With DFT-LDA, we obtain for the neutral point defect Pb_Ge in a sheet of PbGe₂Br₆ (27-atom cell) an ionization energy of 6.96 eV. Calculations on the (001) face of lithium scandium tetrafluoride [I4₁/a] (12.5 Å film) with GGA-PBEsol yield an ionization energy of 9.25 eV. With vdW-DF-C09, we obtain for the (110) face of zircon-type hafnium orthosilicate (9.3 Å film) an ionization energy of 7.84 eV. With DFT-LDA, we obtain for the (001) surface of SnF3 [Fm-3m] (13.0 Å film) an ionization energy of 8.12 eV. Calculations on the (11-20) surface of SnHgS2 [R-3m] (7.3 Å film) with r²SCAN yield an ionization energy of 5.76 eV. In the lab, SnS (Pnma) shows an ionisation energy of 4.71 eV (single crystal, 300 K, XPS). Calculations on the (001) face of tin(II) sulfide [P2₁2₁2₁] (19.4 Å film) with GGA-PBEsol (remark: doubtful: the cells may differ in a second way, such as a distortion that only some of them made, so their differences needn't come from the stated change) yield an ionization energy of 4.37 eV. Calculations on the (11-20) face of BeZnTe₂ [P3m1] (8.2 Å film) with HSE12s yield an ionization energy of 5.94 eV. Calculations on an isolated sheet of ordered Zr₀.₇₅Ti₀.₂₅SSe with r²SCAN (remark: doubtful) yield an ionization energy of 5.85 eV. With r²SCAN, we obtain for the (100) face of ordered Cd₀.₈Hg₀.₂Te [I-4m2] (9.2 Å film) an ionization energy of 5.45 eV. Calculations on an isolated sheet of Hf₃S₂SeTe₃ [P31m] (1 layer) with r2SCAN+D3(BJ) yield an ionization energy of 4.89 eV. With HSE, we obtain for Cl substituting for Br in a sheet of Sr2SeBr2 (1 in 14) (remark: doubtful) an ionization energy of 7.35 eV. With HSE, we obtain for the (010) face of Cu₃Nb₂O₈ [P-1] (14.4 Å film) (remark: not the ground state) an ionization energy of 2.82 eV. Calculations on the (110) face of Ba₃Pd₂Ge₄ [C2/m] (4.0 Å film) with r²SCAN yield an ionization energy of 2.61 eV. Calculations on the (001) face of ScSbO₄ [P2₁/c] (7.9 Å film) with HSE yield an ionization energy of 7.83 eV. Calculations on the (110) face of SrBiO₂Br [P2₁/m] (10.8 Å film) with GGA-PBEsol yield an ionization energy of 5.94 eV. When GaTe (C2/m) is measured, the ionisation energy is 4.95 eV. With r²SCAN, we obtain for an isolated sheet of gallium(II) telluride [R-3m] (1 layer) an ionization energy of 5.47 eV. Calculations on the (100) surface of YAgS2 [C2] (16.6 Å film) with r2SCAN+D3(BJ)-ATM yield an ionization energy of 6.24 eV. Calculations on an isolated sheet of Sn₂PtS₆ [C2/m] (2 layers) with r2SCAN+D3(BJ) yield an ionization energy of 6.59 eV. With HSE12s, we obtain for the (11-20) surface of CdHg4Se2Te3 [R3m] (6.8 Å film) an ionization energy of 5.64 eV. With DFT-LDA, we obtain for an isolated sheet of thallium(I) bromide [Cmcm] (1 layer) an ionization energy of 5.53 eV. Calculations on the (11-20) face of MgSn₄Te₅ [R-3m] (8.8 Å film) with GGA-PBEsol yield an ionization energy of 4.74 eV. With r2SCAN+D3(BJ), we obtain for the (11-20) face of CdZn₂S₂Te [P3m1] (6.1 Å film) an ionization energy of 5.77 eV. Calculations on a film, in (100) orientation, of strontium trisulfide (about 13 Å thick) with r²SCAN yield an ionization energy of 5.50 eV. Calculations on an isolated sheet of gallium monochloride [C2/m] (2 layers) with r2SCAN+D4 yield an ionization energy of 4.85 eV. With mTASK, we obtain for an isolated sheet of ordered MoS₀.₅SeTe₀.₅ [Cm] (3 layers) (remark: doubtful) an ionization energy of 4.21 eV. With GGA-PBEsol, we obtain for the (001) face of Sc₂TiO₅ [Cmcm] (5.0 Å film) an ionization energy of 4.97 eV. Calculations on a (010) film of Li2TlCl3 (about 8 Å thick (on the ordered crystal's own axes), with In for the outermost Tl) with GGA-PBEsol yield an ionization energy of 6.21 eV. Calculations on the (110) surface of La2AuP2O [C2/m] (11.9 Å film) with GGA-PBEsol yield an ionization energy of 2.93 eV. With r2SCAN-L, we obtain for an isolated sheet of In₃Ga₃STe₅ (remark: doubtful) an ionization energy of 5.31 eV. With GGA-PBEsol, we obtain for the (010) face of ordered CdSe₀.₅Te₀.₅ [Pmc2₁] (7.7 Å film) an ionization energy of 5.26 eV. With AM05, we obtain for an isolated sheet of ZrSnS₄ an ionization energy of 6.53 eV. Calculations on the point defect Cl_F (site 1 of 3) in a sheet of In₃SeF₇ (1 in 21) with r2SCAN+rVV10 (remark: doubtful) yield an ionization energy of 7.87 eV.